At the HSE06 (partly with r2SCAN force constants) + T-matrix and Boltzmann transport level, the point defect Cu_Hf in baddeleyite-type HfO2 (charge -2, 1 unpaired electron, Cu relaxed off the site, no free-carrier scattering, 1e20 defects/cm³, axes a < b < c) (remark: the same calculation in r2SCAN missed its lab check on dopants that give free carriers; the defect's scattering is probably a little low; leaves out scattering by the defect's spin or reorientation; the host's anharmonic force constants fit less well than usual) shows a lattice thermal conductivity κ_lat in the [100] direction at room temperature of 10.7 W m⁻¹ K⁻¹, a κ_ph (∥ b, T = 300 K) of 11.5 W m⁻¹ K⁻¹ and a phonon thermal conductivity normal to the (001) plane at room temperature of 9.15 W m⁻¹ K⁻¹.
According to HSE06 (partly with r2SCAN force constants) + T-matrix and Boltzmann transport, the point defect Mn_Ga in β-Ga2O3 (C2/m) (Ga octahedral site, charge state 0, 4 unpaired spins, defect density 1×10²⁰ cm⁻³, lattice parameters b < c < a) (remark: the same calculation in r2SCAN missed its lab check; leaves out scattering by the defect's spin or reorientation) has a lattice thermal conductivity κ_lat in the [100] direction at room temperature of 11.8 W m⁻¹ K⁻¹, a κ_ph (∥ b, T = 300 K) of 18.9 W m⁻¹ K⁻¹ and a phonon thermal conductivity normal to the (001) plane at room temperature of 15.9 W m⁻¹ K⁻¹.
At the PBEsol (partly with r2SCAN force constants) + T-matrix and Boltzmann transport level, P on Si's site in beta-Si3N4 (P63/m) (charge -3, P relaxed off the site, like an interstitial beside a vacancy, no free-carrier scattering, 1e20 defects/cm³, averaged over directions) (remark: the same calculation in r2SCAN missed its lab check on dopants that give free carriers; the defect's scattering is probably a little low; may not be converged in the phonon mesh; this method makes the pure crystal's conductivity far too high) shows a k_L (T = 300 K, boundary scattering length 20 nm) of 14.2 W m⁻¹ K⁻¹, a k_L (T = 300 K, boundary scattering length 100 nm) of 24.7 W m⁻¹ K⁻¹ and a k_L (T = 300 K, boundary scattering length 1000 nm) of 43.0 W m⁻¹ K⁻¹.
According to r2SCAN + T-matrix and Boltzmann transport, the point defect C_i in zinc-blende InP (F-43m) (neutral charge state, spin moment 2 μ_B, defect density 1×10²⁰ cm⁻³) (remark: this method missed its lab check; leaves out scattering by the defect's spin or reorientation; rough, as an atom is too loosely held to be harmonic) has a k_L (T = 300 K, boundary scattering length 20 nm) of 3.84 W m⁻¹ K⁻¹, a k_L (T = 300 K, boundary scattering length 100 nm) of 8.07 W m⁻¹ K⁻¹ and a k_L (T = 300 K, boundary scattering length 1000 nm) of 14.1 W m⁻¹ K⁻¹.
According to PBEsol (partly with r2SCAN force constants) + T-matrix and Boltzmann transport, the point defect Rh_Si in c-Si (uncharged, spin moment 1 μ_B per defect, 1e20 defects per cm³) (remark: the same calculation in r2SCAN missed its lab check; leaves out scattering by the defect's spin or reorientation; rough, as its electronic state depends on the k-points) has a lattice thermal conductivity at room temperature with defect scattering from the mass difference only of 70.7 W m⁻¹ K⁻¹ and a lattice thermal conductivity κ_L at room temperature including only the force-constant perturbation of the defect of 53.4 W m⁻¹ K⁻¹.
According to PBEsol (partly with r2SCAN force constants) + T-matrix and Boltzmann transport, the point defect Au_In in cubic In2O3 (In site with S6 symmetry, neutral charge state, defect concentration 1 × 10²⁰ cm⁻³) (remark: the same calculation in r2SCAN missed its lab check) has a k_L (T = 300 K, boundary scattering length 20 nm) of 3.33 W m⁻¹ K⁻¹, a k_L (T = 300 K, boundary scattering length 100 nm) of 5.40 W m⁻¹ K⁻¹ and a k_L (T = 300 K, boundary scattering length 1000 nm) of 8.94 W m⁻¹ K⁻¹.
According to r2SCAN + T-matrix and Boltzmann transport, the point defect Fe_i in α-Al2O3 (R-3c) (defect charge +3, spin moment 1 μ_B, n_def = 1×10²⁰ cm⁻³, scattering by free carriers excluded, direction-averaged) (remark: this method missed its lab check on dopants that give free carriers; the defect's scattering is probably a little low; leaves out scattering by the defect's spin or reorientation) has a k_L (T = 300 K, boundary scattering length 20 nm) of 10.0 W m⁻¹ K⁻¹, a k_L (T = 300 K, boundary scattering length 100 nm) of 15.7 W m⁻¹ K⁻¹ and a k_L (T = 300 K, boundary scattering length 1000 nm) of 23.3 W m⁻¹ K⁻¹.
According to r2SCAN + T-matrix and Boltzmann transport, Ce on Ga's site in ZnInGaO4 (R3m) (ordered model, charge +1, no free-carrier scattering, 1e20 defects/cm³) (remark: this method missed its lab check on dopants that give free carriers; the defect's scattering is probably a little low; the real, disordered material conducts heat much less well) has a lattice thermal conductivity perpendicular to the c axis at room temperature of 20.9 W m⁻¹ K⁻¹ and a κ_L ∥ c at room temperature of 14.8 W m⁻¹ K⁻¹.
At the r2SCAN + T-matrix and Boltzmann transport level, the point defect W_Ge in rutile GeO2 (P4_2/mnm) (+2 charge state, 1 × 10²⁰ defects per cm³, excluding scattering by free carriers, isotropic average) (remark: this method missed its lab check on dopants that give free carriers) shows a lattice thermal conductivity at room temperature with defect scattering from the mass difference only of 41.2 W m⁻¹ K⁻¹.
At the r2SCAN + T-matrix and Boltzmann transport level, the point defect Ti_i in cubic GaAs (q = +1, S = 3/2, without phonon–carrier scattering, n_def = 1×10²⁰ cm⁻³) (remark: this method missed its lab check on dopants that give free carriers; the defect's scattering is probably a little low; leaves out scattering by the defect's spin or reorientation) shows a κ_lat at room temperature with defect-induced IFC changes alone (defect mass set to zero) of 28.9 W m⁻¹ K⁻¹.
At the HSE06 (partly with r2SCAN force constants) + T-matrix and Boltzmann transport level, the point defect Cu_Zn in wurtzite ZnO (charge state +1, 2 unpaired electrons, free-carrier scattering neglected, directionally averaged) (remark: the same calculation in r2SCAN missed its lab check on dopants that give free carriers; the defect's scattering is probably a little low; leaves out scattering by the defect's spin or reorientation; the change in the bonds probably reaches beyond the atoms calculated; from a small supercell, whose images affect the defect strongly) shows a lattice thermal conductivity κ_L (300 K, 1e17 defects/cm³) of 54.1 W m⁻¹ K⁻¹, a 300 K lattice thermal conductivity at a defect density of 1E18 cm-3 of 53.8 W m⁻¹ K⁻¹, a phononic thermal conductivity at room temperature with 1 × 10¹⁹ defects per cubic centimetre of 50.8 W m⁻¹ K⁻¹, a lattice contribution to the thermal conductivity at room temperature with 1 × 10²⁰ defects per cm³ of 36.2 W m⁻¹ K⁻¹ and a phononic thermal conductivity at room temperature with 1 × 10²¹ defects per cubic centimetre of 14.4 W m⁻¹ K⁻¹.
According to HSE06 (partly with r2SCAN force constants) + T-matrix and Boltzmann transport, the point defect Ba_C in 4H-SiC (polytype 4H, C h-site, defect charge +2, spin 2S = 2, no carrier-phonon scattering, orientational average) (remark: the same calculation in r2SCAN missed its lab check on dopants that give free carriers; the defect's scattering is probably a little low; leaves out scattering by the defect's spin or reorientation; rough, as it's largely extrapolated to long waves; from a small supercell, whose images affect the defect strongly) has a phononic thermal conductivity at room temperature with 1 × 10²¹ defects per cubic centimetre of 36.6 W m⁻¹ K⁻¹.
According to PBEsol (partly with r2SCAN force constants) + T-matrix and Boltzmann transport, the point defect P_i in zinc-blende BAs (defect charge +1, carrier-phonon scattering not included) (remark: the same calculation in r2SCAN missed its lab check on dopants that give free carriers; from a small supercell, whose images affect the defect strongly) has a lattice thermal conductivity κ_L (300 K, 1e17 defects/cm³) of 1220 W m⁻¹ K⁻¹, a 300 K lattice thermal conductivity at a defect density of 1E18 cm-3 of 1000 W m⁻¹ K⁻¹, a phononic thermal conductivity at room temperature with 1 × 10¹⁹ defects per cubic centimetre of 402 W m⁻¹ K⁻¹ and a lattice contribution to the thermal conductivity at room temperature with 1 × 10²⁰ defects per cm³ of 82.4 W m⁻¹ K⁻¹.
According to PBEsol (partly with r2SCAN force constants) + T-matrix and Boltzmann transport, the point defect N_Te in zinc-blende ZnTe (defect charge -1, carrier-phonon scattering not included) (remark: the same calculation in r2SCAN missed its lab check on dopants that give free carriers; the defect's scattering is probably a little low) has a lattice thermal conductivity κ_L (300 K, 1e17 defects/cm³) of 21.6 W m⁻¹ K⁻¹, a 300 K lattice thermal conductivity at a defect density of 1E18 cm-3 of 21.5 W m⁻¹ K⁻¹, a phononic thermal conductivity at room temperature with 1 × 10¹⁹ defects per cubic centimetre of 20.4 W m⁻¹ K⁻¹, a lattice contribution to the thermal conductivity at room temperature with 1 × 10²⁰ defects per cm³ of 14.3 W m⁻¹ K⁻¹ and a phononic thermal conductivity at room temperature with 1 × 10²¹ defects per cubic centimetre of 5.29 W m⁻¹ K⁻¹.
According to PBEsol (partly with r2SCAN force constants) + T-matrix and Boltzmann transport, the point defect C_O in monoclinic ZrO2 (threefold-coordinated O site, -2 charge state, free-carrier scattering neglected, defect concentration 1×10²⁰ cm⁻³, directionally averaged) (remark: the same calculation in r2SCAN missed its lab check on dopants that give free carriers; the defect's scattering is probably a little low; the host's anharmonic force constants fit less well than usual) has a lattice thermal conductivity κ_L at room temperature including only the force-constant perturbation of the defect of 9.32 W m⁻¹ K⁻¹.
At the PBEsol (partly with r2SCAN force constants) + T-matrix and Boltzmann transport level, the point defect Fe_Sn in cassiterite (SnO2) (q = -1, S = 5/2, n_def = 1×10²⁰ cm⁻³, without phonon–carrier scattering, orientational average) (remark: the same calculation in r2SCAN missed its lab check on dopants that give free carriers; the defect's scattering is probably a little low; leaves out scattering by the defect's spin or reorientation) shows a k_L (T = 300 K, boundary scattering length 20 nm) of 10.4 W m⁻¹ K⁻¹, a k_L (T = 300 K, boundary scattering length 100 nm) of 19.2 W m⁻¹ K⁻¹ and a k_L (T = 300 K, boundary scattering length 1000 nm) of 29.0 W m⁻¹ K⁻¹.
According to HSE06 (partly with r2SCAN force constants) + T-matrix and Boltzmann transport, the point defect C_N in wurtzite InN (P6_3mc) (neutral defect, S = 1/2, concentration 1 × 10²⁰ cm⁻³, directionally averaged) (remark: the same calculation in r2SCAN missed its lab check; leaves out scattering by the defect's spin or reorientation; rough, as its electronic state depends on the k-points) has a lattice thermal conductivity at room temperature with defect scattering from the mass difference only of 132 W m⁻¹ K⁻¹ and a lattice thermal conductivity κ_L at room temperature including only the force-constant perturbation of the defect of 48.8 W m⁻¹ K⁻¹.
At the r2SCAN + T-matrix and Boltzmann transport level, O on Sb's site in AlSb (F-43m) (charge +1, O relaxed off the site, no free-carrier scattering, 1e20 defects/cm³) (remark: this method missed its lab check on dopants that give free carriers) shows a lattice thermal conductivity at room temperature with defect scattering from the mass difference only of 32.3 W m⁻¹ K⁻¹.